Simulation summary

With HSE06 hybrid DFT, we obtain for the neutral V_Zn defect in BaMgPt2Zn in I-4m2 (pure-element reservoirs, 25-atom supercell) (remark: doubtful: it includes the strain energy of another functional's geometry) an E_form of 1.56 eV.

With HSE06 hybrid DFT, we obtain for Sc4FeCoSi2Ge2 in Cm a formation energy per atom of -0.68 eV per atom.

With DFT (PBEsol), we obtain for Ga6N5P in R3 a median optical transition energy E_med of 6.150 eV.

With HISS, we obtain for the Ir_Ru defect in YRu2Ga2B in P4/mmm (1 out of 8) a density of states within about 0.4 eV of the Fermi energy of 0.218 states/eV per atom.